DFT results

| Compound | Space group | System | Theory | Remark | Result |
|---|---|---|---|---|---|
| AlN(10-10), with one OH on each top Al and one H on each top N | - | reaction O-H* + AlMe3 → O-AlMe2* + CH4 (first ligand exchange), 0.93 nm² cell | HSE06-D3(BJ)//r²SCAN+rVV10 | r2SCAN+rVV10 missed its lab check on barriers | Ea (from the adsorbed state) 0.69 eV; E(TS) − E(separated reactants) -0.82 eV; activation barrier for the reverse reaction, starting from the adsorbed products 2.23 eV |
| ZnO(0001) (wurtzite, hydroxylated, 5.6 bridging OH/nm²) | - | Si atom (bonded to 4 F, and to O of the surface) of intact adsorbed SiF4, adsorbate coverage of 0.92 per nm² | HSE06 ΔSCF on r²SCAN+rVV10 geometries | its lab check passed, but had no case like this; the slab has an unscreened polarization field; the slab's own field lowers the top's lines by roughly 0.2 eV against the substrate's; a bond of the surface opens | Si 2p3/2 core-level binding energy (CLBE, from the surface's pre-adsorption vacuum level, aligned to one measured peak) 107.33 eV |
| Y/V co-substituted Pca2₁ HfO2 (Y on 3.12% of cation sites, V on 3.12% of cation sites) | - | mechanically free, single SQS configuration Hf30YVO64, uniform polarization flip, spacer layers turn polar and polar layers turn into spacers | LDA | the same calculation in r2SCAN+rVV10 missed its lab check; another path to the same state is lower; real films switch at far lower fields | intrinsic Ec from the steepest slope of the path (forward) 18.5 MV/cm; intrinsic Ec from the steepest slope of the path (backward) 19.4 MV/cm |
| Co_3/SiO2(101) (α-cristobalite, 4.9 NH2 nm⁻²) | - | most stable structure located, not reacted with the substrate | rev-vdW-DF2 | the same calculation in r2SCAN+rVV10 missed its lab check; may include a change of the surface itself; the surface is metastable, as it has a lower form; the flat form isn't level | binding energy per atom relative to isolated adatoms (positive = bound) 0.60 eV; formation energy per atom with respect to bulk metal 2.73 eV; per-atom atomization energy of the supported cluster, to free atoms and the bare surface 2.44 eV |
| the reaction SiF3I* → SiF2I* + F* on Co/Si-terminated CoSi2(110) | - | - | r²SCAN+rVV10//rev-vdW-DF2 | not checked against measurements | ΔEr (each adsorbed species calculated separately) -0.95 eV |
| migration of hafnium in the plane of the coincidence interface between Cu(111) and the Ti-terminated (111) face of TiN | - | 4:3 coincidence cell, rotation angle 30°, TiN strained by -2.4% and -2.4% | r2SCAN | this method missed its lab check; an idealized interface; may depend on the cell's width | diffusion barrier of the Hf interstitial or interstitialcy along [-101] 1.97 eV; diffusion barrier of the Hf interstitial or interstitialcy along [1-21] 1.97 eV |
| amorphous 2:3:1 indium-gallium-zinc oxide | - | O atom (neighbours Ga at 1.84 Å (which has 4 O), In at 2.20 Å (6 O), In at 2.21 Å (5 O)), quenched sample no. 6, free of defects, convolved with a 1 eV broadening function, energies calibrated on the observed peak of ZnO | r²SCAN with a full core hole | such values missed their lab check; a learned potential made the glass | rising-edge energy at 0.25 Mb in the O K-edge absorption spectrum 531.70 eV; E_centroid (O K-edge XAS, 528–548 eV) 538.15 eV; oxygen K-edge absorption peak energy (1st of 4 peaks) 533.3 eV; O K-edge photoabsorption peak location (no. 2 of 4) 536.7 eV; hν at O K-edge XAS peak 3 of 4 539.8 eV; energy position of peak 4 of 4 in the O K-edge X-ray absorption near-edge structure 542.8 eV |
| Mn/Hf(0001) (single adatom, B step, triangular microfacet) | - | - | transition-state theory on r²SCAN+rVV10 with PBEsol's prefactor | this method missed its lab check on barriers; functionals disagree on its spin; the slab's magnetism may be an artefact | step-edge diffusion hop rate per path along the lower side of the step at 25 °C 1.1e+08 s⁻¹; step-edge diffusion hop rate per path along the lower side of the step at 100 °C 8.7e+08 s⁻¹; step-edge diffusion hop rate per path along the lower side of the step at 250 °C 9e+09 s⁻¹; step-edge diffusion hop rate per path along the lower side of the step at 400 °C 3.3e+10 s⁻¹ |
| In-Ga-O in the amorphous phase (In:Ga at. ratio 2:1) | - | 14 non-hydroxyl O atoms (those within 4 Å of the defect) at interstitial H (charge +1; as a hydroxyl; nearest metals Ga at 2.4 Å, Ga at 2.4 Å, Ga at 2.4 Å, In at 2.8 Å and In at 2.9 Å) | r2SCAN | not checked against measurements; a learned potential made the glass; without the cell's charged background, about 0.2 eV higher per unit of positive charge | mean initial-state chemical shift in O 1s binding energy with respect to the same sites in the defect-free host 0.22 eV |
| OH⁻-induced rupture of the Ge–Ge bond in the model germanium cluster GeH2(OH)-GeH3 in water with N(CH3)4⁺ present | - | with 3 extra water molecules treated explicitly, 1 mol L⁻¹ preassembled etchant, via an associative pathway | ωB97M-V/SMD//B3LYP-D4 | this method missed its lab check | Gibbs energy ΔG of the post-reactive complex relative to the reactants at infinite separation (25 °C) 6.2 kJ mol⁻¹ |
| Ir(acac)(CO)2 coadsorbed with preadsorbed O (7.7 per nm²) on Ir(211) | - | 1.82 nm² cell, acac: acetylacetonate | rev-vdW-DF2 | an adsorbed state may be short-lived; it may split as it lands | minimum Ir-Ir bond length between adsorbate and surface 2.65 angstrom; nearest surface Ir distance from adsorbate O 2.10 angstrom; nearest surface Ir distance from adsorbate C 1.99 angstrom; longest C-C bond length in the adsorbate 1.50 angstrom; max. C-O bond length (adsorbate) 1.27 angstrom; r(Ir–O) within the adsorbate 2.14 angstrom |
| oxygen vacancy (V_O) in amorphous indium tin oxide with In:Sn = 1:1 | - | mean across sites | r²SCAN + transition-state theory | a learned potential made the glass; not checked against measurements | log10 rate constant (s⁻¹) at 100 °C for the lowest-barrier vacancy migration step, q = +2 5.0; log10 rate constant (s⁻¹) at 250 °C for the lowest-barrier vacancy migration step, q = +2 7.3; log10 rate constant (s⁻¹) at 400 °C for the lowest-barrier vacancy migration step, q = +2 8.6 |
| polar orthorhombic (Pca21) ZrO2 with Ga on 6.25% of the cation sites and compensating vacancies on 1.56% of the O sites | - | (001) film at 0% biaxial strain, one quasi-random Zr30Ga2O63 cell, uniform polarization reversal with the polar and spacer layers swapping roles | r²SCAN+rVV10 | - | anion switching displacement relative to the cations (mean) 0.451 angstrom; path-averaged dynamical charge of the anion -1.98 e |
| Si(100)-p(2×2) (clean, buckled dimers) | - | band of the Hf-N stretch of N bonded to two C and Hf (mixed with the symmetric Hf-C stretch of CH bonded to two C and Hf; the lower in wavenumber of 2 such; one mode per cell) at the reacting site after the step HfCp(NMe2)3 → Hf(C5H5)(NMe2)2* + NMe2*, cell area 1.2 nm² | r²SCAN+rVV10 | not checked against measurements; the product may have lower forms | IR band intensity per simulation cell (electric field along the surface normal) 0.6 km/mol |
| clean Ag(111) surface after uptake of 3.5 F atoms/nm² | - | 0.86 nm² surface cell | r²SCAN+rVV10 | from a provisional projection | mean ICOHP of the intact Ag–Ag back bonds before modification, for surface Ag bonded to 1 F of the added atoms -0.62 eV; mean ICOHP per intact Ag–Ag back bond in the modified surface, surface Ag carrying 1 added F -0.58 eV |
| SiO2 on the Si3N4 substrate | - | O atom (bonded to 3 Si at 1.78 to 1.92 Å; 4.4 Å from the defect's centre; 1.7 Å into the amorphous SiO2 from the interface) at an O vacancy (charge +2; 5.2 Å into the amorphous SiO2 from the interface) in a stack | HSE06 ΔSCF | atoms' shifts narrowly missed their lab check; one small model of the interface; not converged with the cell's size | O 1s CLS vs. the same atom with the defect absent 2.92 eV |
| InGaZnO4 (amorphous, low density, 4.75 g/cm³) | - | H atom (neighbours In at 1.84 Å (which has 4 O), Zn at 1.85 Å (4 O); nearest O at 2.60 and 2.61 Å) at an O vacancy holding one H (charge 0; as H on metal; the missing O was bonded to 2 In and 1 Zn; nearest metals In at 2.1 Å, Zn at 2.5 Å, In at 2.5 Å, Zn at 2.6 Å and Zn at 3.7 Å) | LAK on r²SCAN geometries | a learned potential made the glass; this form is never the stable one in HSE06 | atomic s spin population ρs in the PAW sphere 0.012 electrons |
| Ti3SiC2 | P63/mmc | Cr migration by the interstitial mechanism | r2SCAN | not checked against measurements | activation energy for migration within the (001) plane 0.64 eV; upper-bound activation energy for migration in three dimensions 6.16 eV; formation energy of the highest transition state for Cr migration, referenced to bulk Cr 2.66 eV |
| substrate-free ZrO2 film with a thickness of 6 cation layers, cut parallel to the (100) plane of the polar Pca21 crystal | - | c-polar, 1×2 surface cell (51 Å²), clean faces, 2 In_Zr + 1 V_O, in the middle of the film | PBEsol on r²SCAN+rVV10 geometries | not checked against measurements; the doped film is only metastable; includes a rearrangement of a face | solution energy per indium atom from bixbyite In2O3, releasing monoclinic ZrO2 0.782 eV per In; unsigned change in vacuum-level step relative to the undoped film 0.22 eV |
| SiH2I adsorbed on Si-terminated NbSi2(10-12) precovered with 5.2 I per nm² | - | 1.53 nm² cell | rev-vdW-DF2 | the surface itself rearranges; an adsorbed state may be short-lived | minimum Si-Si bond length between adsorbate and surface 2.36 angstrom; max. Si-H bond length (adsorbate) 1.50 angstrom; r(Si–I) within the adsorbate 2.48 angstrom |
| Si–N bond cleavage by aqueous OH⁻ in the silicon nitride cluster model Si(OH)3-NHSiH3 | - | extra explicit waters: 2, etchant: 1 M, mechanism: associative | LC-ωPBE-D3(BJ)/SMD//B3LYP-D4 | this method missed its lab check; the change with temperature is unreliable; ωB97M-V's Si-N barriers are far below those from measured etch rates | log10(k_Eyring/s⁻¹) per bond at 80 °C with 1 mol/L etchant 4.9 |
| hexagonal La2O3 | #164 | substitutional scandium impurity at the lanthanum site, charge -1, spin 1/2, about Cs symmetry, nucleus: O with 4 La at 2.32 to 2.43 Å, 2.34 Å from the atom with the most spin, mean of 2 alike | DD-PBE0 on HSE06 geometries | the cell is far too small for this state | a_iso(¹⁷O) -1.76 MHz; anisotropic part b of the ¹⁷O hyperfine interaction (A∥ = a_iso + 2b) -3.72 MHz; ¹⁷O quadrupolar coupling constant CQ 0.94 MHz; Voronoi atomic spin population ρ 0.071 electrons |
| short-circuited Mo(110)/Hf0.5Zr0.5O2(001)/Mo(110) capacitor with a polar Pca2_1 film | - | 8 cation planes thick, ordered alloy, bcc Mo strained to fit the film, abrupt single-domain model, polarization counted from cubic fluorite, polarized from bottom to top, with one added H atom in the top electrode, one per 79 Å², neutral cell | r²SCAN+rVV10 | not checked against measurements | added-H to nearest-Mo distance (relaxed) 1.84 angstrom |
| clean α-Al2O3(0001) | - | surface Al atom (bonded to 3 O, and to N of the adsorbate; 0.3 Å above the adsorbate-free surface's top heavy atom; one of 2 alike) beside intact adsorbed Ta(NtBu)(NEt2)3, adsorbate coverage of 0.73 per nm² | PBEsol ΔSCF on r²SCAN+rVV10 geometries | its lab check passed, but had no case like this; partly dissociated, with a bond stretched by over 18% | XPS chemical shift of Al 2p3/2 from the substrate component -0.92 eV |
| amorphous In-Ga-Zn oxide (In:Ga:Zn = 10:1:1) | - | O atom (bonded to 2 In and 1 Ga; 2.24 Å from the defect) at an O vacancy (charge +2; the missing O was bonded to 3 In; nearest metals In at 1.8 Å, In at 2.4 Å, In at 2.5 Å, In at 3.2 Å and In at 3.3 Å) | r2SCAN | such values missed their lab check; a learned potential made the glass | nuclear quadrupole coupling constant C_Q of ¹⁷O 5.53 MHz; asymmetry parameter of the nuclear quadrupole interaction 0.51 |
| gas-phase dissociative ionization e⁻ + Si(NMe2) → Si + NMe2⁺ (rearranged) + 2 e⁻ | - | - | B2GP-PLYP-D3(BJ)//ωB97X-D3(BJ) | not checked against measurements | thermodynamic energy threshold E_thr at 0 K 9.67 eV |
| interfacial O vacancy in the SiO2/Si(001) model 3 | - | 0.9 Å into the Si from interface 1, total charge 0, reaction: Si-Si + H2 → Si-H + H-Si | r²SCAN+rVV10 + transition-state theory with a kT/h prefactor | one path at one site in one model; not checked against measurements | log₁₀ of the forward reaction rate (s⁻¹) including zero-point energy at 125 °C -5.6; log₁₀ of the forward reaction rate (s⁻¹) including zero-point energy at 400 °C 2.2; log10 kr (s⁻¹, ZPE-corrected, T = 125 °C) -11.5; log10 kr (s⁻¹, ZPE-corrected, T = 400 °C) -1.3 |
| SiGe (F-43m) at a substitutional Mg doping level of 7.3×10²⁰ cm⁻³ (Si-site dopant fraction x = 3.12%) | - | ordered alloy phase, periodic dopants in the neutral charge state, undoped r2SCAN lattice vectors, spin-orbit effects omitted | HSE06 on r²SCAN geometries | not checked against measurements; its carriers are neither clearly free nor bound; the valence band edge is ill-defined | doping-induced energy shift of the lowest VBM sublevel, minority spin -0.440 eV; spectral weight of the lowest minority-spin level formed by the splitting of the top of the valence band 38 %; doping-induced energy shift of the second-lowest VBM sublevel, minority spin 0.517 eV; spectral weight of the 2nd-lowest sublevel of the split VB edge for minority spin 60 % |
| YAG (Al5Y3O12) | #230 | substitutional potassium impurity at the aluminum site, Wyckoff 16a site, 6-fold coordinated by O, mean neighbour distance 1.92 Å | r²SCAN with HSE06 band edges + a polaron self-interaction correction | a lower state may be missing | E_ZPL (electron capture, initial charge -1) 4.07 eV; E_rel (e⁻ capture at q = -1) 1.43 eV; mean energy of the phonons coupled to electron capture by a center of charge -1 67 meV; lower limit on the Huang–Rhys factor for electron capture by a center of charge -1 21.4; classical ΔEb for nonradiative electron capture at charge -1 1.23 eV; luminescence band width at 300 K for capture of an electron by the defect with charge -1 0.78 eV |
| amorphous HfO2 surface with 6.7 OH groups per nm² | - | band of the O-H stretch of weakly hydrogen-bonded OH bonded to two Hf (the higher in wavenumber of 2 such; 2 modes per cell) at the reacting site before the step O-H* + O-HfCl3* → (O)2HfCl2* + HCl (earlier: HfCl4 binds at O-H and loses Cl as HCl), cell area 1.2 nm² | PBEsol | such values missed their lab check in r2SCAN+rVV10; one small patch, and a learned potential made the glass | intensity-weighted mean harmonic frequency 3622 cm^-1 |
| the reaction SiCl4* → SiCl3* + Cl* on Si-terminated C54-TiSi2(111) precovered with 3.7 N(CH3)2 per nm² | - | 1.36 nm² cell | harmonic transition-state theory on rev-vdW-DF2 | this method missed its lab check on clean surfaces' barriers; the barrier may be too high, as the path starts above the reactants' lowest state; may be too fast, as any rise to the separated fragments isn't counted | log10 of the rate constant of the forward reaction in s⁻¹ at 200 °C 0.8; log10 of the rate constant of the forward reaction in s⁻¹ at 300 °C 3.0; log10 of the rate constant of the forward reaction in s⁻¹ at 400 °C 4.5; log10 of the reactive sticking coefficient at 300 °C, neglecting site blocking by the layer -10.1 |
| slab of Pca2_1 Hf0.5Zr0.5O2(111) in contact on both sides with the (111) surface of short-circuited iridium electrodes | - | 6 cation planes thick, ordered alloy, fcc Ir strained to fit the film, abrupt single-domain model, polarization counted from cubic fluorite, polarized from bottom to top, with one O vacancy just under cation plane 6 from the bottom (by its place in the cubic fluorite), on a site that is threefold in the bulk, one per 45 Å², neutral cell, planes counted from the interface that the polarization points away from | r²SCAN+rVV10 | not checked against measurements; the vacancy moved to another sort of site, and these values are for that one | N(EF) in cation plane 1 0.051 per eV per cation; N(EF) in cation plane 2 0.0031 per eV per cation; N(EF) in cation plane 3 0.00018 per eV per cation; N(EF) in cation plane 4 0.00022 per eV per cation; N(EF) in cation plane 5 0.0046 per eV per cation; N(EF) in cation plane 6 0.091 per eV per cation |